DFT results

* orthorhombic MoCo2 (Immm, no. 71), (001) plane strained biaxially by +2%: BLYP calculated VBM–CBM gap 0.0 eV
* rhombohedral Cs3Rb2CuSb2 (R-3m, no. 166): HISS calculated VBM–CBM gap 1.8 eV
* La4S2TeSeH4 (C2/m), +2.4% biaxial strain in the (001) plane, other dimensions held: GGA-PBEsol calculated VBM–CBM gap 1.8 eV
* cubic MgZnY4O8 (F-43m, no. 216): GGA-PBEsol calculated VBM–CBM gap 3.1 eV